Relaxed structures from a DFT study of F at the coincidence interface of Ru(0001) with two sheets of graphene

They can include metastable forms and reference structures, such as a clean host or a free molecule. Learned potentials proposed many of the starting structures, and made any amorphous part.

A periodic cell (FRu96), relaxed in r2SCAN+rVV10:
97
Lattice="10.7872 0 0 -5.3936 9.342 0 0 0 12.7525" pbc="T T T"
Ru 2.619 1.508 0.941
Ru 5.465 1.509 0.94
Ru 4.042 3.975 0.939
Ru 1.337 3.893 1.035
Ru 6.747 3.893 1.035
Ru -1.351 8.549 1.036
Ru -0.001 1.548 1.053
Ru 8.085 1.549 1.053
Ru -1.353 3.886 1.057
Ru -2.702 6.224 1.057
Ru -0.002 6.225 1.057
Ru 2.698 6.223 1.054
Ru 5.385 6.223 1.053
Ru -4.051 8.563 1.054
Ru 1.347 8.562 1.054
Ru 4.042 8.559 1.067
F 4.04 2.333 2.556
Ru 1.34 0.772 3.193
Ru 6.743 0.772 3.192
Ru 9.436 0.782 3.182
Ru -0.016 3.12 3.188
Ru 8.097 3.121 3.189
Ru -1.353 5.445 3.188
Ru 4.041 5.45 3.193
Ru 6.753 5.449 3.189
Ru 1.33 5.451 3.189
Ru -2.697 7.767 3.189
Ru -0.008 7.767 3.189
Ru 2.686 7.776 3.181
Ru 5.396 7.777 3.181
Ru 4.041 0.498 3.299
Ru 2.451 3.248 3.3
Ru 5.63 3.247 3.299
Ru -0.007 1.549 5.319
Ru 2.684 1.547 5.319
Ru 5.399 1.546 5.318
Ru 8.09 1.549 5.318
Ru -1.352 3.891 5.331
Ru 4.04 3.899 5.318
Ru -2.698 6.222 5.33
Ru -0.007 6.221 5.33
Ru 2.694 6.228 5.319
Ru 5.389 6.229 5.318
Ru -4.054 8.558 5.318
Ru 1.35 8.557 5.318
Ru 4.042 8.559 5.301
Ru 1.311 3.908 5.377
Ru 6.771 3.908 5.377
Ru -1.351 8.521 5.376
Ru 1.343 0.774 7.43
Ru 4.041 0.774 7.437
Ru 6.739 0.773 7.43
Ru 9.435 0.767 7.441
Ru -0.014 3.104 7.447
Ru 2.693 3.11 7.437
Ru 5.389 3.109 7.436
Ru 8.095 3.104 7.447
Ru -1.353 5.445 7.446
Ru 4.041 5.446 7.43
Ru 1.345 5.456 7.447
Ru 6.738 5.456 7.447
Ru -2.71 7.776 7.446
Ru 0.006 7.776 7.446
Ru 2.698 7.784 7.44
Ru 5.384 7.784 7.441
Ru -0.006 1.549 9.566
Ru 8.089 1.549 9.565
Ru 2.692 1.552 9.551
Ru 5.391 1.551 9.552
Ru -1.353 3.892 9.562
Ru 1.342 3.889 9.563
Ru 4.042 3.889 9.552
Ru 6.741 3.889 9.562
Ru -2.698 6.222 9.561
Ru -0.007 6.222 9.562
Ru 2.695 6.227 9.566
Ru 5.388 6.226 9.566
Ru -4.053 8.559 9.566
Ru -1.352 8.555 9.563
Ru 1.348 8.559 9.566
Ru 4.041 8.559 9.563
Ru 1.332 0.766 11.67
Ru 4.041 0.76 11.665
Ru 6.751 0.766 11.67
Ru 9.435 0.771 11.685
Ru -0.009 3.111 11.681
Ru 2.68 3.116 11.666
Ru 5.402 3.117 11.665
Ru 8.092 3.111 11.681
Ru -1.353 5.445 11.693
Ru 1.34 5.449 11.681
Ru 6.743 5.449 11.681
Ru 4.041 5.46 11.671
Ru -2.702 7.775 11.682
Ru -0.003 7.775 11.681
Ru 2.696 7.783 11.685
Ru 5.387 7.783 11.685

A periodic cell (FRu95), relaxed in r2SCAN+rVV10:
96
Lattice="10.7872 0 0 -5.3936 9.342 0 0 0 12.7525" pbc="T T T"
Ru 2.764 1.526 1.067
Ru 5.416 1.522 1.085
Ru 8.071 1.526 1.067
Ru -1.345 3.898 1.067
Ru 1.393 3.899 1.068
Ru 4.07 3.863 1.079
Ru 6.763 3.863 1.08
Ru -2.669 6.2 1.084
Ru 0.024 6.198 1.077
Ru 2.715 6.199 1.084
Ru 5.417 6.196 1.079
Ru -4 8.497 1.067
Ru -1.324 8.533 1.078
Ru 1.371 8.532 1.077
Ru 4.047 8.497 1.067
F 0.024 1.526 1.792
Ru 1.416 0.723 3.217
Ru 4.069 0.747 3.209
Ru 6.765 0.746 3.209
Ru 9.418 0.723 3.215
Ru 0.024 3.135 3.214
Ru 2.719 3.084 3.195
Ru 5.417 3.084 3.213
Ru 8.115 3.083 3.195
Ru -1.324 5.421 3.208
Ru 1.37 5.42 3.208
Ru 4.069 5.42 3.213
Ru 6.764 5.42 3.212
Ru -2.672 7.755 3.209
Ru 0.023 7.755 3.212
Ru 2.719 7.756 3.209
Ru 5.417 7.756 3.195
Ru 0.025 1.527 5.335
Ru 2.719 1.522 5.326
Ru 5.418 1.529 5.336
Ru 8.116 1.522 5.326
Ru -1.319 3.863 5.325
Ru 1.366 3.864 5.325
Ru 4.067 3.861 5.334
Ru 6.768 3.862 5.333
Ru -2.674 6.197 5.336
Ru 0.024 6.199 5.336
Ru 2.721 6.197 5.336
Ru 5.418 6.201 5.334
Ru -4.018 8.537 5.326
Ru -1.324 8.533 5.337
Ru 1.371 8.532 5.337
Ru 4.065 8.537 5.325
Ru 1.37 0.749 7.458
Ru 9.464 0.749 7.458
Ru 4.067 0.75 7.456
Ru 6.768 0.75 7.455
Ru 0.023 3.083 7.458
Ru 2.718 3.083 7.466
Ru 5.417 3.086 7.457
Ru 8.116 3.083 7.466
Ru -1.325 5.416 7.455
Ru 1.372 5.417 7.456
Ru 4.069 5.42 7.456
Ru 6.765 5.42 7.457
Ru -2.676 7.757 7.456
Ru 0.023 7.755 7.459
Ru 2.722 7.757 7.456
Ru 5.417 7.757 7.466
Ru 0.024 1.527 9.6
Ru 2.715 1.522 9.589
Ru 5.417 1.53 9.579
Ru 8.12 1.523 9.59
Ru -1.318 3.859 9.59
Ru 1.365 3.859 9.59
Ru 4.067 3.861 9.584
Ru 6.768 3.861 9.585
Ru -2.675 6.196 9.578
Ru 0.023 6.196 9.58
Ru 2.723 6.197 9.579
Ru 5.417 6.2 9.584
Ru -4.02 8.54 9.59
Ru -1.326 8.534 9.581
Ru 1.373 8.534 9.581
Ru 4.068 8.54 9.591
Ru 4.076 0.745 11.7
Ru 6.757 0.746 11.7
Ru 1.351 0.761 11.716
Ru 9.483 0.759 11.717
Ru 0.023 3.06 11.717
Ru 2.714 3.08 11.717
Ru 5.417 3.085 11.701
Ru 8.12 3.081 11.718
Ru -1.327 5.428 11.701
Ru 1.373 5.427 11.7
Ru 4.07 5.419 11.7
Ru 6.764 5.419 11.701
Ru -2.667 7.749 11.701
Ru 2.714 7.749 11.701
Ru 0.023 7.755 11.703
Ru 5.416 7.761 11.717

A periodic cell (FRu95), relaxed in r2SCAN+rVV10:
96
Lattice="10.7872 0 0 -5.3936 9.342 0 0 0 12.7525" pbc="T T T"
F 0.021 1.532 0.374
Ru 2.757 1.534 1.099
Ru 5.411 1.528 1.081
Ru 8.065 1.533 1.098
Ru -1.351 3.906 1.098
Ru 1.387 3.907 1.098
Ru 4.065 3.87 1.085
Ru 6.758 3.87 1.086
Ru -2.675 6.207 1.081
Ru 0.018 6.205 1.088
Ru 2.71 6.207 1.081
Ru 5.411 6.204 1.086
Ru -4.006 8.503 1.098
Ru -1.329 8.54 1.087
Ru 1.365 8.539 1.088
Ru 4.042 8.504 1.099
Ru 1.345 0.767 3.201
Ru 4.071 0.752 3.217
Ru 6.752 0.752 3.217
Ru 9.477 0.767 3.201
Ru 0.018 3.067 3.2
Ru 2.707 3.088 3.2
Ru 5.411 3.092 3.216
Ru 8.114 3.087 3.2
Ru -1.333 5.435 3.217
Ru 1.367 5.435 3.217
Ru 4.064 5.425 3.217
Ru 6.758 5.426 3.216
Ru -2.673 7.756 3.216
Ru 0.017 7.762 3.215
Ru 2.709 7.756 3.217
Ru 5.411 7.769 3.2
Ru 0.018 1.534 5.318
Ru 2.709 1.53 5.328
Ru 5.412 1.537 5.339
Ru 8.114 1.53 5.329
Ru -1.323 3.867 5.327
Ru 1.359 3.867 5.328
Ru 4.062 3.868 5.334
Ru 6.762 3.869 5.333
Ru -2.681 6.204 5.339
Ru 0.018 6.204 5.338
Ru 2.717 6.204 5.339
Ru 5.412 6.207 5.334
Ru -4.026 8.548 5.328
Ru -1.332 8.541 5.337
Ru 1.368 8.541 5.337
Ru 4.062 8.548 5.327
Ru 1.365 0.757 7.459
Ru 4.061 0.757 7.462
Ru 6.763 0.757 7.462
Ru 9.459 0.757 7.459
Ru 0.018 3.09 7.46
Ru 2.712 3.09 7.451
Ru 5.412 3.093 7.461
Ru 8.11 3.09 7.452
Ru -1.33 5.423 7.462
Ru 1.367 5.424 7.462
Ru 4.064 5.427 7.461
Ru 6.759 5.426 7.461
Ru -2.681 7.764 7.462
Ru 0.018 7.762 7.458
Ru 2.717 7.764 7.462
Ru 5.411 7.764 7.451
Ru 0.019 1.534 9.582
Ru 2.714 1.529 9.591
Ru 5.412 1.536 9.582
Ru 8.111 1.53 9.592
Ru -1.325 3.871 9.592
Ru 1.361 3.871 9.593
Ru 4.061 3.868 9.584
Ru 6.763 3.869 9.585
Ru -2.679 6.204 9.582
Ru 0.018 6.207 9.581
Ru 2.717 6.204 9.582
Ru 5.412 6.208 9.584
Ru -4.023 8.544 9.592
Ru -1.328 8.54 9.581
Ru 1.366 8.539 9.581
Ru 4.059 8.544 9.592
Ru 1.41 0.731 11.701
Ru 9.413 0.73 11.702
Ru 4.063 0.754 11.708
Ru 6.759 0.754 11.709
Ru 0.018 3.142 11.703
Ru 2.713 3.09 11.722
Ru 5.411 3.092 11.705
Ru 8.109 3.091 11.723
Ru -1.329 5.428 11.709
Ru 1.365 5.428 11.709
Ru 4.064 5.427 11.705
Ru 6.758 5.427 11.705
Ru -2.678 7.763 11.709
Ru 0.018 7.762 11.706
Ru 2.714 7.763 11.709
Ru 5.41 7.763 11.723

A periodic cell (C64FRu90), relaxed in r2SCAN+rVV10 with the first 45 atoms held:
155
Lattice="9.4387 2.3355 0 -6.7419 7.0064 0 -5.3935 1.557 21.6788" pbc="T T T"
C 0.652 2.34 15.32
C -6.762 7.011 15.32
C -4.403 7.597 15.32
C -5.752 7.985 15.275
C -1.706 1.754 15.358
C -3.054 2.145 15.386
C -0.696 2.728 15.373
C 3.01 2.925 15.358
C 1.661 3.314 15.373
C -3.391 3.509 15.397
C 5.372 3.507 15.397
C -4.739 3.899 15.386
C 4.023 3.898 15.386
C -5.076 5.262 15.358
C 3.686 5.261 15.397
C -6.424 5.65 15.373
C -4.065 6.236 15.373
C -8.11 7.398 15.373
C -3.393 8.57 15.373
C -1.033 4.089 15.487
C -2.381 4.481 15.474
C 1.326 4.673 15.488
C 2.339 5.649 15.474
C -2.72 5.847 15.488
C 2.005 7.013 15.487
C -2.046 8.182 15.487
C 0.319 8.764 15.488
C -1.033 9.153 15.474
C -0.021 5.062 15.56
C -0.358 6.428 15.624
C -1.71 6.819 15.56
C 0.657 7.403 15.56
Ru -3.054 1.765 18.671
Ru -7.096 4.091 18.667
Ru -4.411 4.089 18.671
Ru -1.71 4.089 18.667
Ru 1.001 4.087 18.668
Ru 3.694 4.088 18.671
Ru -8.449 6.44 18.668
Ru -5.756 6.429 18.675
Ru -3.065 6.421 18.668
Ru -0.358 6.428 18.653
Ru -7.097 8.766 18.675
Ru -4.402 8.759 18.675
Ru -1.707 8.768 18.667
Ru -0.358 0.202 1.166
Ru -1.707 2.54 1.161
Ru 0.99 2.54 1.161
Ru 3.688 2.54 1.166
Ru 6.383 2.538 1.165
Ru -3.053 4.872 1.161
Ru -0.358 4.873 1.181
Ru 2.34 4.872 1.161
Ru 5.038 4.873 1.159
Ru -4.402 7.211 1.165
Ru -1.704 7.21 1.161
Ru 0.99 7.207 1.16
Ru 3.69 7.207 1.164
Ru 0.992 0.982 3.297
Ru -3.052 3.318 3.311
Ru -0.357 3.319 3.297
Ru 2.338 3.319 3.308
Ru 5.039 3.318 3.299
Ru 7.73 3.317 3.293
Ru 3.692 5.65 3.291
Ru -4.401 5.652 3.287
Ru -1.704 5.652 3.296
Ru 0.992 5.653 3.294
Ru -3.054 7.99 3.295
Ru -0.357 7.984 3.306
Ru 2.343 7.987 3.292
Ru -1.7 2.542 5.431
Ru 0.988 2.541 5.425
Ru 3.686 2.541 5.43
Ru 6.385 2.533 5.435
Ru -3.052 4.873 5.43
Ru -0.356 4.872 5.45
Ru 2.34 4.869 5.429
Ru 5.041 4.873 5.432
Ru -7.102 7.211 5.421
Ru -4.405 7.203 5.421
Ru -1.705 7.206 5.429
Ru 0.993 7.208 5.425
Ru 3.695 7.201 5.422
Ru -1.702 0.97 7.546
Ru 5.035 3.298 7.541
Ru 0.99 5.63 7.546
Ru 3.683 5.651 7.544
Ru -5.761 7.978 7.535
Ru -3.058 7.995 7.54
Ru 2.352 7.98 7.538
Ru -3.033 3.317 7.566
Ru 2.332 3.314 7.57
Ru -0.364 3.366 7.577
Ru -1.703 5.623 7.552
Ru -4.404 5.659 7.55
Ru -0.359 7.968 7.577
Ru -1.704 2.508 9.624
Ru 0.96 2.543 9.594
Ru 3.733 2.511 9.626
Ru -5.74 4.847 9.621
Ru 2.372 4.838 9.626
Ru -3.117 4.865 9.624
Ru 5.024 4.855 9.555
Ru -7.106 7.157 9.574
Ru -4.391 7.245 9.588
Ru -1.772 7.186 9.596
Ru 1.055 7.198 9.59
Ru -0.336 9.585 9.608
F -0.349 5.814 10.221
C -4.407 2.557 11.775
C -5.422 6.641 11.811
C -6.797 7.023 11.818
C -4.385 7.597 11.843
C -7.109 8.405 11.817
C -4.746 8.978 11.834
C -1.715 1.793 11.85
C 0.647 2.393 11.867
C 3.011 2.941 11.857
C -3.379 3.543 11.911
C 5.37 3.512 11.877
C -6.119 4.319 11.937
C 2.641 4.327 11.917
C -5.085 5.275 11.852
C 3.663 5.285 11.865
C -9.472 7.781 11.921
C -2.025 3.163 12.015
C -3.704 4.9 11.96
C -2.385 9.534 11.954
C 0.311 3.737 12.236
C -7.799 6.055 12.163
C 1.974 7.035 12.23
C -3.043 7.211 12.181
C -1.028 4.115 12.348
C 1.312 4.706 12.271
C -2.703 5.857 12.291
C -2.042 8.181 12.256
C 0.3 8.773 12.256
C -1.375 5.465 12.538
C 0.988 6.06 12.485
C -0.702 7.809 12.482
C -0.362 6.447 12.632
Ru -4.403 2.535 20.717
Ru -1.707 2.54 20.714
Ru -5.754 4.873 20.71
Ru -3.055 4.87 20.713
Ru -0.358 4.873 20.706
Ru 2.34 4.871 20.711
Ru -9.798 7.208 20.711
Ru -7.1 7.206 20.708
Ru -4.404 7.203 20.708
Ru -1.704 7.206 20.706
Ru 0.989 7.207 20.709
Ru -5.75 9.545 20.713
Ru -3.051 9.542 20.715

A periodic cell (C64FRu90), relaxed in r2SCAN+rVV10 with the first 45 atoms held:
155
Lattice="9.4387 2.3355 0 -6.7419 7.0064 0 -5.3935 1.557 21.6788" pbc="T T T"
C 0.652 2.34 15.32
C -6.762 7.011 15.32
C -4.403 7.597 15.32
C -5.752 7.985 15.275
C -1.706 1.754 15.358
C -3.054 2.145 15.386
C -0.696 2.728 15.373
C 3.01 2.925 15.358
C 1.661 3.314 15.373
C -3.391 3.509 15.397
C 5.372 3.507 15.397
C -4.739 3.899 15.386
C 4.023 3.898 15.386
C -5.076 5.262 15.358
C 3.686 5.261 15.397
C -6.424 5.65 15.373
C -4.065 6.236 15.373
C -8.11 7.398 15.373
C -3.393 8.57 15.373
C -1.033 4.089 15.487
C -2.381 4.481 15.474
C 1.326 4.673 15.488
C 2.339 5.649 15.474
C -2.72 5.847 15.488
C 2.005 7.013 15.487
C -2.046 8.182 15.487
C 0.319 8.764 15.488
C -1.033 9.153 15.474
C -0.021 5.062 15.56
C -0.358 6.428 15.624
C -1.71 6.819 15.56
C 0.657 7.403 15.56
Ru -3.054 1.765 18.671
Ru -7.096 4.091 18.667
Ru -4.411 4.089 18.671
Ru -1.71 4.089 18.667
Ru 1.001 4.087 18.668
Ru 3.694 4.088 18.671
Ru -8.449 6.44 18.668
Ru -5.756 6.429 18.675
Ru -3.065 6.421 18.668
Ru -0.358 6.428 18.653
Ru -7.097 8.766 18.675
Ru -4.402 8.759 18.675
Ru -1.707 8.768 18.667
Ru -0.35 0.204 1.161
Ru -1.701 2.539 1.155
Ru 0.998 2.54 1.167
Ru 3.695 2.538 1.163
Ru 6.391 2.539 1.161
Ru -3.047 4.872 1.176
Ru -0.352 4.872 1.16
Ru 2.35 4.873 1.159
Ru 5.044 4.875 1.155
Ru -4.393 7.209 1.159
Ru -1.7 7.208 1.157
Ru 1 7.209 1.162
Ru 3.698 7.207 1.158
Ru 1.003 0.983 3.29
Ru -3.042 3.319 3.293
Ru -0.347 3.319 3.303
Ru 2.354 3.318 3.296
Ru 5.045 3.317 3.287
Ru 7.745 3.317 3.292
Ru -4.388 5.653 3.292
Ru -1.694 5.654 3.289
Ru 1.007 5.65 3.286
Ru 3.703 5.653 3.307
Ru -3.042 7.985 3.303
Ru -0.342 7.988 3.287
Ru 2.353 7.988 3.283
Ru -1.693 2.542 5.417
Ru 1.005 2.541 5.424
Ru 3.706 2.534 5.429
Ru 6.399 2.541 5.415
Ru -3.036 4.873 5.442
Ru -0.341 4.87 5.422
Ru 2.36 4.874 5.426
Ru 5.058 4.877 5.425
Ru -7.085 7.204 5.415
Ru -4.385 7.206 5.423
Ru -1.687 7.209 5.42
Ru 1.015 7.201 5.414
Ru 3.707 7.208 5.423
Ru -1.695 0.972 7.528
Ru 2.358 3.3 7.532
Ru 5.063 3.305 7.541
Ru -4.377 5.625 7.543
Ru -1.687 5.63 7.536
Ru 1.004 5.651 7.539
Ru -5.733 7.995 7.53
Ru -0.321 7.984 7.531
Ru 2.358 7.994 7.54
Ru -0.345 3.317 7.56
Ru -3.04 3.367 7.569
Ru 3.729 5.652 7.557
Ru -3.035 7.971 7.57
Ru 2.35 4.855 9.546
Ru -1.716 2.541 9.577
Ru 1.052 2.517 9.614
Ru 3.739 2.582 9.602
Ru -0.302 4.843 9.623
Ru -5.784 4.862 9.61
Ru 5.067 4.854 9.62
Ru -7.062 7.239 9.576
Ru -4.443 7.191 9.595
Ru -1.612 7.206 9.573
Ru 1.03 7.18 9.608
Ru -0.333 9.492 9.575
F -3 5.809 10.186
C -2.972 1.361 11.811
C -0.608 1.938 11.809
C -1.957 2.357 11.842
C 0.407 2.908 11.835
C 5.119 4.09 11.833
C 2.424 4.859 11.768
C -8.029 6.607 11.815
C -6.993 7.564 11.816
C 0.037 9.324 11.84
C 1.754 2.494 11.921
C 4.105 3.074 11.904
C 2.766 3.477 11.854
C 0.04 4.293 11.916
C -6.311 4.865 11.923
C 1.06 5.253 11.884
C 3.452 5.843 11.877
C 1.745 7.577 11.859
C -4.631 3.127 11.968
C 0.717 6.621 11.972
C -5.642 7.174 12.11
C -2.294 3.703 12.195
C -1.291 4.673 12.248
C -5.303 5.821 12.224
C -4.64 8.143 12.185
C -0.962 8.359 12.188
C -2.302 8.739 12.245
C -3.631 4.081 12.297
C -0.623 7.003 12.267
C -3.304 7.77 12.436
C -3.977 5.429 12.475
C -1.615 6.026 12.47
C -2.966 6.412 12.581
Ru -4.399 2.538 20.716
Ru -1.704 2.54 20.714
Ru -5.75 4.87 20.713
Ru -3.052 4.87 20.71
Ru -0.355 4.873 20.703
Ru 2.344 4.871 20.71
Ru -9.792 7.207 20.707
Ru -7.1 7.206 20.706
Ru -4.398 7.205 20.711
Ru -1.701 7.206 20.707
Ru 0.992 7.21 20.701
Ru -5.745 9.544 20.712
Ru -3.049 9.542 20.711

A periodic cell (C64FRu90), relaxed in r2SCAN+rVV10 with the first 45 atoms held:
155
Lattice="9.4387 2.3355 0 -6.7419 7.0064 0 -5.3935 1.557 21.6788" pbc="T T T"
C 0.652 2.34 15.32
C -6.762 7.011 15.32
C -4.403 7.597 15.32
C -5.752 7.985 15.275
C -1.706 1.754 15.358
C -3.054 2.145 15.386
C -0.696 2.728 15.373
C 3.01 2.925 15.358
C 1.661 3.314 15.373
C -3.391 3.509 15.397
C 5.372 3.507 15.397
C -4.739 3.899 15.386
C 4.023 3.898 15.386
C -5.076 5.262 15.358
C 3.686 5.261 15.397
C -6.424 5.65 15.373
C -4.065 6.236 15.373
C -8.11 7.398 15.373
C -3.393 8.57 15.373
C -1.033 4.089 15.487
C -2.381 4.481 15.474
C 1.326 4.673 15.488
C 2.339 5.649 15.474
C -2.72 5.847 15.488
C 2.005 7.013 15.487
C -2.046 8.182 15.487
C 0.319 8.764 15.488
C -1.033 9.153 15.474
C -0.021 5.062 15.56
C -0.358 6.428 15.624
C -1.71 6.819 15.56
C 0.657 7.403 15.56
Ru -3.054 1.765 18.671
Ru -7.096 4.091 18.667
Ru -4.411 4.089 18.671
Ru -1.71 4.089 18.667
Ru 1.001 4.087 18.668
Ru 3.694 4.088 18.671
Ru -8.449 6.44 18.668
Ru -5.756 6.429 18.675
Ru -3.065 6.421 18.668
Ru -0.358 6.428 18.653
Ru -7.097 8.766 18.675
Ru -4.402 8.759 18.675
Ru -1.707 8.768 18.667
Ru -0.351 0.202 1.157
Ru -1.699 2.536 1.175
Ru 0.998 2.536 1.161
Ru 3.699 2.538 1.159
Ru 6.392 2.539 1.157
Ru -3.045 4.871 1.156
Ru -0.351 4.871 1.156
Ru 2.351 4.872 1.159
Ru 5.047 4.871 1.154
Ru -4.394 7.208 1.165
Ru -1.698 7.206 1.163
Ru 1 7.207 1.162
Ru 3.698 7.207 1.159
Ru 1.003 0.981 3.303
Ru -3.039 3.315 3.29
Ru -0.344 3.316 3.288
Ru 2.356 3.314 3.285
Ru 5.052 3.316 3.306
Ru 7.746 3.316 3.292
Ru -1.692 5.647 3.3
Ru 1.008 5.649 3.286
Ru 3.702 5.65 3.282
Ru -4.389 5.651 3.288
Ru -3.038 7.987 3.294
Ru -0.347 7.985 3.285
Ru 2.354 7.985 3.29
Ru -1.687 2.534 5.439
Ru 1.008 2.532 5.421
Ru 3.709 2.536 5.426
Ru 6.409 2.537 5.424
Ru -3.035 4.868 5.42
Ru -0.337 4.871 5.418
Ru 2.366 4.862 5.414
Ru 5.057 4.869 5.422
Ru -7.085 7.209 5.416
Ru -4.386 7.208 5.42
Ru -1.686 7.201 5.427
Ru 1.008 7.208 5.414
Ru 3.704 7.2 5.414
Ru -3.028 3.287 7.536
Ru -0.338 3.292 7.529
Ru 2.353 3.309 7.537
Ru 1.031 5.645 7.531
Ru -4.383 5.654 7.528
Ru 3.71 5.656 7.54
Ru -3.031 7.967 7.533
Ru -0.33 7.971 7.541
Ru 2.353 7.973 7.528
Ru -1.693 1.029 7.565
Ru 5.08 3.31 7.556
Ru -1.685 5.633 7.572
Ru -5.734 7.983 7.554
Ru 3.706 2.512 9.548
Ru 1.049 2.498 9.621
Ru 2.377 4.833 9.607
Ru -5.709 4.895 9.59
Ru -3.093 4.854 9.591
Ru -0.261 4.867 9.571
Ru 5.01 4.859 9.607
Ru -7.108 7.21 9.562
Ru -4.351 7.188 9.595
Ru -1.657 7.245 9.602
Ru 1.021 7.152 9.576
Ru -0.322 9.514 9.624
F -1.657 3.469 10.165
C 3.843 2.537 11.769
C 2.48 2.936 11.833
C -5.572 5.249 11.839
C 3.165 5.264 11.836
C -5.926 6.626 11.81
C 2.829 6.63 11.81
C -7.282 7.043 11.81
C 1.452 7.008 11.841
C -4.91 7.592 11.844
C 1.14 8.384 11.805
C -0.21 8.776 11.842
C 1.459 1.974 11.863
C 4.869 3.527 11.858
C 2.133 4.309 11.91
C 4.547 4.887 11.901
C -2.559 8.165 11.935
C 6.224 3.146 11.955
C -3.568 7.188 12.017
C -1.223 7.768 11.978
C -4.222 4.86 12.142
C -7.619 8.395 12.142
C 0.125 2.36 12.171
C -3.885 3.506 12.226
C 0.792 4.689 12.228
C 0.458 6.045 12.202
C -2.213 1.765 12.265
C -3.226 5.834 12.27
C -0.882 6.427 12.304
C -0.199 3.711 12.415
C -2.557 3.111 12.467
C -1.884 5.457 12.487
C -1.546 4.092 12.576
Ru -4.399 2.536 20.717
Ru -1.703 2.538 20.712
Ru -5.751 4.867 20.708
Ru -3.051 4.87 20.71
Ru -0.353 4.873 20.707
Ru 2.344 4.874 20.706
Ru -9.793 7.209 20.71
Ru -7.098 7.208 20.712
Ru -4.397 7.205 20.711
Ru -1.702 7.205 20.703
Ru 0.995 7.204 20.701
Ru -5.747 9.543 20.708
Ru -3.048 9.54 20.711

A periodic cell (C64FRu90), relaxed in r2SCAN+rVV10 with the first 45 atoms held:
155
Lattice="9.4387 2.3355 0 -6.7419 7.0064 0 -5.3935 1.557 21.6788" pbc="T T T"
C 0.652 2.34 15.32
C -6.762 7.011 15.32
C -4.403 7.597 15.32
C -5.752 7.985 15.275
C -1.706 1.754 15.358
C -3.054 2.145 15.386
C -0.696 2.728 15.373
C 3.01 2.925 15.358
C 1.661 3.314 15.373
C -3.391 3.509 15.397
C 5.372 3.507 15.397
C -4.739 3.899 15.386
C 4.023 3.898 15.386
C -5.076 5.262 15.358
C 3.686 5.261 15.397
C -6.424 5.65 15.373
C -4.065 6.236 15.373
C -8.11 7.398 15.373
C -3.393 8.57 15.373
C -1.033 4.089 15.487
C -2.381 4.481 15.474
C 1.326 4.673 15.488
C 2.339 5.649 15.474
C -2.72 5.847 15.488
C 2.005 7.013 15.487
C -2.046 8.182 15.487
C 0.319 8.764 15.488
C -1.033 9.153 15.474
C -0.021 5.062 15.56
C -0.358 6.428 15.624
C -1.71 6.819 15.56
C 0.657 7.403 15.56
Ru -3.054 1.765 18.671
Ru -7.096 4.091 18.667
Ru -4.411 4.089 18.671
Ru -1.71 4.089 18.667
Ru 1.001 4.087 18.668
Ru 3.694 4.088 18.671
Ru -8.449 6.44 18.668
Ru -5.756 6.429 18.675
Ru -3.065 6.421 18.668
Ru -0.358 6.428 18.653
Ru -7.097 8.766 18.675
Ru -4.402 8.759 18.675
Ru -1.707 8.768 18.667
Ru -0.363 0.194 1.178
Ru -1.712 2.53 1.158
Ru 0.984 2.529 1.159
Ru 3.683 2.531 1.16
Ru 6.38 2.531 1.155
Ru -3.062 4.865 1.159
Ru -0.364 4.864 1.164
Ru 2.333 4.864 1.159
Ru 5.03 4.866 1.157
Ru -4.409 7.2 1.161
Ru -1.709 7.201 1.164
Ru 0.985 7.202 1.158
Ru 3.682 7.201 1.158
Ru 0.981 0.967 3.293
Ru -3.062 3.307 3.287
Ru -0.367 3.301 3.303
Ru 2.33 3.305 3.291
Ru 5.028 3.307 3.287
Ru 7.724 3.303 3.29
Ru -4.412 5.639 3.306
Ru -1.716 5.641 3.293
Ru 0.983 5.637 3.289
Ru 3.68 5.639 3.282
Ru -3.06 7.972 3.287
Ru -0.362 7.977 3.301
Ru 2.331 7.975 3.292
Ru -1.713 2.523 5.422
Ru 0.979 2.517 5.419
Ru 3.677 2.518 5.413
Ru 6.374 2.523 5.419
Ru -3.066 4.86 5.426
Ru -0.37 4.853 5.422
Ru 2.335 4.856 5.415
Ru 5.027 4.866 5.417
Ru -7.11 7.193 5.442
Ru -4.419 7.194 5.423
Ru -1.711 7.194 5.427
Ru 0.983 7.192 5.422
Ru 3.678 7.192 5.424
Ru -1.698 0.968 7.536
Ru -3.066 3.294 7.534
Ru 2.339 3.29 7.528
Ru 5.023 3.308 7.531
Ru -1.702 5.639 7.535
Ru 0.973 5.62 7.534
Ru 3.666 5.624 7.545
Ru -3.057 7.973 7.535
Ru 2.352 7.982 7.542
Ru -0.365 3.29 7.561
Ru -4.426 5.648 7.558
Ru -5.801 7.934 7.564
Ru -0.352 7.974 7.57
Ru -3.049 4.849 9.547
Ru 0.977 2.478 9.584
Ru 3.718 2.53 9.562
Ru -1.708 2.558 9.612
Ru -5.728 4.79 9.623
Ru 2.282 4.831 9.591
Ru -0.375 4.897 9.609
Ru 5.039 4.862 9.611
Ru 1.028 7.132 9.581
Ru -4.384 7.203 9.61
Ru -1.76 7.18 9.596
Ru -0.394 9.579 9.584
F -7.913 6.714 10.173
C 3.626 2.823 11.799
C -2.794 3.411 11.835
C 0.909 3.623 11.844
C 3.267 4.206 11.802
C -3.137 4.793 11.769
C 4.284 5.181 11.83
C -3.822 7.503 11.835
C -4.156 8.867 11.799
C 1.22 2.244 11.851
C -3.809 2.428 11.89
C -1.452 3.006 11.892
C -0.436 4.019 11.876
C -5.522 4.228 11.934
C 1.923 4.624 11.863
C -4.509 5.187 11.88
C -2.112 5.771 11.912
C -2.437 7.129 11.94
C -0.756 5.385 12.005
C -4.856 6.55 11.983
C -1.777 9.443 12.13
C -1.118 1.659 12.218
C 5.975 3.402 12.168
C 1.587 5.976 12.205
C -1.441 8.091 12.249
C -6.521 8.283 12.191
C 0.244 6.353 12.298
C -6.18 6.936 12.297
C 2.588 6.949 12.273
C -8.87 7.706 12.414
C -7.176 5.962 12.492
C -0.103 7.707 12.473
C 0.908 8.682 12.579
Ru -4.408 2.53 20.713
Ru -1.709 2.534 20.711
Ru -5.756 4.866 20.713
Ru -3.058 4.867 20.709
Ru -0.361 4.87 20.706
Ru 2.34 4.867 20.706
Ru -9.8 7.205 20.713
Ru -7.105 7.204 20.71
Ru -4.406 7.201 20.71
Ru -1.707 7.201 20.704
Ru 0.986 7.203 20.705
Ru -5.753 9.54 20.712
Ru -3.054 9.541 20.709
